According to HISS, a N2 molecule at an interstitial site in amorphous InGaZnO with an In:Ga:Zn ratio of 2:2:1 (void-adjacent site where it sits as molecular N2 in charge state 0, neither N bonded to a metal, EF at the CBM, relative to N2 gas) (remark: a learned potential made the glass; not checked against measurements; without dispersion; one site in one model; includes a lasting rearrangement of the glass) has an E^f (q = 0) of 0.96 eV.
At the optB88-vdW//rev-vdW-DF2 level, Al(CH3CH(CH2)CH3)(iPr-amd) adsorbed on Al-terminated Ni2Al3(10-11) (iPr-amd: N,N'-diisopropylacetamidinate) (remark: the same calculation in rev-vdW-DF2 missed its lab check) shows a ΔE_form (ref. Al(s), CH4(g), NH3(g), H2(g)) of 5.59 eV.
At the hybrid DFT (HSE06) level, oxygen vacancy (V_O) in amorphous indium aluminum oxide with In:Al = 2:1 (site-averaged (4 sites, 4 In per O site), EF = CBM, vs ½O2) (remark: a learned potential made the glass; not checked against measurements) shows an E^f (q = +2) of 3.57 eV.
According to HISS, interstitial oxygen in amorphous indium gallium oxide (In:Ga = 2:1) (at a site where it rests at charge 0 as a peroxide ion, with O bonded to Ga at 2.14 Å, In at 2.24 Å, In at 2.44 Å, and O bonded to Ga at 2.05 Å, In at 2.23 Å, In at 2.40 Å, In at 2.63 Å, Fermi level at the conduction band minimum, against ½O2) (remark: a learned potential made the glass; not checked against measurements, and a related check on crystals missed; a single hole may be bound too weakly; one site in one model; a lower form of another sort isn't counted) has an E^f (q = -1) of -0.37 eV.
According to rev-vdW-DF2, atomic B adsorbed on Ir(211) precovered with 3.7 B per nm² (1.09 nm² cell) (remark: this method missed its lab check on clean surfaces) has a formation energy referenced to gas-phase BH3 and H2 of -1.20 eV and a ΔE_ads relative to the clean surface (positive = weaker adsorption) of 1.03 eV.
At the rev-vdW-DF2 level, adsorbed CH3CHOH on Ru(0001) bearing 0.6 preadsorbed 4-isopropyltoluene (p-cymene) molecules per nm² (1.59 nm² cell, cymene: p-cymene) (remark: this method missed its lab check on clean surfaces) shows a ΔE_form with CH4, H2O and H2 gases as the energy reference of 1.34 eV.
At the hybrid DFT (HSE06) level, an O vacancy near the Al2O3/As-terminated In0.5Ga0.5As(001) interface (3.6 Å into the amorphous Al2O3 from interface 2, the lower As-terminated (001) face of In0.5Ga0.5As against Al2O3, at a site bonded to 3 Al, Fermi level at the VBM of In0.5Ga0.5As, against O2 molecules) (remark: one site in one model; includes a wider rearrangement of the stack; a lower structure may be missing; not checked against measurements) shows a defect formation energy E_f for q = +2 of 4.54 eV.
At the hybrid DFT (HSE06) level, interstitial H near the interface of HfO2/SiO2 on Si(110) (1.2 Å into the Si from interface 1, the upper (110) face of Si against SiO2, bonded to 1 O at charge +1, bonded to 1 Si at charge -1, Fermi level at the VBM of Si, against H2 molecules) (remark: one site in one model; not checked against measurements) shows a defect formation energy E_f for q = 0 of 1.08 eV.
At the HISS level, a molecule of O2 occupying an interstice in an amorphous oxide of Ga and Zn in the atomic ratio 1:1 (for EF at the CB minimum and a reservoir of O2 gas, at the edge of a void where it settles at charge 0 as triplet O2 with a 2.33 Å O–Zn bond, the remaining O having zero metal coordination) (remark: a learned potential made the glass; not checked against measurements, and a related check on crystals missed; without dispersion; one site in one model; includes a lasting rearrangement of the glass) shows an E^f (q = -2) of -2.51 eV.
At the rev-vdW-DF2 level, CH3CHOH adsorbed on Mo(110) precovered with 2.3 (Cp) per nm² (1.75 nm² cell) (remark: this method missed its lab check on clean surfaces) shows a ΔE_form with CH4, H2O and H2 gases as the energy reference of 1.15 eV.
According to hybrid DFT (HSE06), interstitial O near the interface of HfO2 on Si(001) (0.9 Å into the amorphous HfO2 from interface 2, the lower (001) face of Si against HfO2, bonded to 1 Hf + 1 Si at charge 0, bonded to 1 Hf + 1 Si at charge -2, Fermi level at the VBM of Si, against O2 molecules) (remark: one site in one model; the defect moves or rebonds away from this site; not checked against measurements) has a defect formation energy E_f for q = 0 of -3.67 eV.
At the HISS level, interstitial Cl in amorphous InGaZnO4 of low density (4.75 g/cm³) (at a site where it rests at charge -1 as a chloride ion, with Cl bonded to Zn at 2.25 Å, Fermi level at the conduction band minimum, against ½Cl2) (remark: a learned potential made the glass; not checked against measurements; one site in one model) shows an E^f (q = -1) of -2.19 eV.